DFT results

At the HISS level, an O dangling bond (backed by two Hf) with Cl in place of the O near the interface of amorphous HfO2 on monolayer WSe2 (1.1 Å into the amorphous HfO2 from interface 1) (remark: one site in one model; shallow levels aren't counted) shows a stable charge across the gap of monolayer WSe2 of 0.00 e.

At the r2SCAN+rVV10 level, an O dangling bond with two Al back bonds close to the interface of amorphous Al2O3 on monolayer WSe2 (1.5 Å into the amorphous Al2O3 from interface 1) (remark: one site in one model; shallow levels aren't counted; a metastable neutral radical may be missing) shows a stable charge across the gap of monolayer WSe2 of -1 e.